Calculated properties

PBE gives PbSiGe₂ (#8) a density of states within about 0.2 eV of the Fermi level of 0.096 states/eV per atom.

WC gives the (010) face of MnP-type palladium monosilicide (#62) (6.9 Å film) (remark: doubtful) a density of states within about 0.2 eV of the Fermi level of 0.407 states/eV per atom.

PBEsol predicts that a (0001)-cut slab of RuIr (about 9 Å thick ({0001} on the underlying hexagonal axes), with Co for the outermost Ir) has a density of states within about 0.2 eV of the Fermi level of 1.331 states/eV per atom, a spin polarisation near the Fermi level of -33.42 % and a largest spin moment on one atom of 1.611 μB.

revPBE gives a (110)-cut slab of Fe₃Ga (about 8 Å thick) a density of states within about 0.2 eV of the Fermi level of 0.913 states/eV per atom, a spin polarisation near the Fermi level of -39.80 % and a largest spin moment on one atom of 2.546 μB.